DFT results

According to DFT (r2SCAN), BeW2B (Amm2) has an imaginary part of the dielectric constant due to interband transitions at 0.5 eV of 44, an imaginary part of the dielectric constant due to interband transitions at 0.75 eV of 38, an imaginary part of the dielectric constant due to interband transitions at 1 eV of 30, an imaginary part of the dielectric constant due to interband transitions at 1.25 eV of 23, an imaginary part of the dielectric constant due to interband transitions at 1.5 eV of 23 and an imaginary part of the dielectric constant due to interband transitions at 2 eV of 15.

According to DFT (r2SCAN), LaAuGa2Al (Imm2) has a density of states at the Fermi level with spin-orbit coupling of 0.24 per eV per atom.

According to r2SCAN+rVV10, GaSiAsSe (P3m1) has an energy spacing of the two uppermost valence bands of 1.17 eV.

At the DFT (r2SCAN) level, Au2Pt5Mg (I4/mmm) shows a shortest Mg–Pt bond length of 2.75 Å, a distance between nearest platinum atoms of 2.75 Å and a distance between nearest gold atoms of 2.81 Å.

According to r2SCAN+rVV10, Pr2LiRbS4 (Cmcm) has an electron effective mass along [100] of 0.30 m_0, a b-axis electron effective mass of 0.77 m_0 and an electron effective mass m_e* along the c direction of 1.9 m_0.

According to DFT (r2SCAN), RhMoW (I4mm) has an elastic stiffness constant C11 of 604 GPa, an elastic stiffness constant C12 of 91.9 GPa, an elastic stiffness constant C13 of 194 GPa, an elastic stiffness constant C33 of 495 GPa, an elastic stiffness constant C44 of 75.3 GPa and an elastic stiffness constant C66 of 6.8 GPa.

At the DFT (r2SCAN) level, Zn3IrSr (C2/m) shows a DOS at the Fermi level of 0.49 per eV per atom.

According to DFT (r2SCAN), AlMg2B6 (Pbam) has a volume-normalized absorption cross section of a small nanosphere in water (400–700 nm) of 31 μm²/μm³ and a volume-normalized absorption cross section of a small nanosphere in water (700–1350 nm) of 5.4 μm²/μm³.